{"formula": "Hf(CH2)(CH3) on Si-terminated HfSi(210) (b < c < a setting)", "xc": "rev-vdW-DF2", "shortest Hf–Si bond length between adsorbate and surface [angstrom]": 2.55, "shortest bond from adsorbate Hf to surface Hf [angstrom]": 3.03, "shortest C–Hf bond length between adsorbate and surface [angstrom]": 2.42, "longest hafnium-carbon bond length in the adsorbate [angstrom]": 2.23, "longest carbon-hydrogen bond length in the adsorbate [angstrom]": 1.12}